First-principles data

[HSE06] CrNTa (P31m, No. 157): density of states within about 0.4 eV of the Fermi level = 0.417 states/eV per atom
[HSE12s] Co2Al3Si (Fd-3m), neutral C interstitial, 24-atom cell: density of states within about 0.4 eV of the Fermi level = 0.330 states/eV per atom
[vdW-DF3-opt2] Ge2Se6Te (C2/m, No. 12): density of states within about 0.4 eV of the Fermi level = 0.250 states/eV per atom
[BEEF-vdW] AuBaGeIn2 (I4mm, No. 107): density of states within about 0.4 eV of the Fermi level = 0.359 states/eV per atom
[PBEsol] Al2Cu9Sr3 (C2/m, No. 12): density of states within about 0.4 eV of the Fermi level = 0.446 states/eV per atom
[r²SCAN] CoCu2Pt (P4mm, No. 99), Pd-on-Pt substitution, 1 of 8 replaced: density of states within about 0.4 eV of the Fermi level = 0.598 states/eV per atom, spin polarisation near the Fermi level = -43.03 %, net spin moment of the cell = 16.51 μB, largest spin moment on one atom = 2.045 μB
[r²SCAN] C5Nb2Si2Zr (P3m1, No. 156): density of states within about 0.4 eV of the Fermi level = 0.271 states/eV per atom
[PBEsol] CuNi (Pmma, No. 51): density of states within about 0.4 eV of the Fermi level = 1.506 states/eV per atom
[PBEsol] Li2O12Ru3Sc2Ti (P1, No. 1): density of states within about 0.4 eV of the Fermi level = 0.499 states/eV per atom, spin polarisation near the Fermi level = -19.13 %, largest spin moment on one atom = 1.133 μB
[r2SCAN+rVV10] Zr2TaSe6 (R-3): density of states within about 0.4 eV of the Fermi level = 0.386 states/eV per atom
[r²SCAN] CNNb2 (P3m1, No. 156), neutral Nb vacancy (site 2 of 4), 32-atom simulation cell: density of states within about 0.4 eV of the Fermi level = 0.315 states/eV per atom
[HSE06] As2Nb7P6Ta (Cm, No. 8), neutral As vacancy (next to 6 Nb), 32-atom simulation cell: density of states within about 0.4 eV of the Fermi level = 0.255 states/eV per atom
[HSE06] Co8Nb2TaW (P3m1, No. 156): density of states within about 0.4 eV of the Fermi level = 0.803 states/eV per atom
[HSE06] HfRuSZr5 (P1, No. 1): density of states within about 0.4 eV of the Fermi level = 0.478 states/eV per atom
[PBEsol] Al2Ir3Rh3 (Pmmm, No. 47): density of states within about 0.4 eV of the Fermi level = 0.919 states/eV per atom
[PBEsol] PtNiCuRu (Imm2) (remark: doubtful): density of states within about 0.4 eV of the Fermi level = 1.371 states/eV per atom